Computed values

formula & space group & theory & total magnetic moment per atom [μ_B/atom] \\
\hline
CaNi2Zn3 & P6/mmm & PBE & 0.00 \\
K2LiMnF6 & I4/mmm & r2SCAN & 0.00 \\
CuVSSe & Pmm2 & LDA & 0.50 \\
TlV2CrF11 & C2/m & PBE+U & 0.10 \\